First-principles data

According to BLYP, cubic CaCl2 [Fm-3m, cubic] has a calculated maximum gap around the Fermi energy of 4.860 eV and a calculated gap between the highest occupied and lowest unoccupied levels of 4.860 eV. When CaCl2 (Pnnm) is measured, the band gap is 10.5 eV (single crystal, XPS and quantum yield).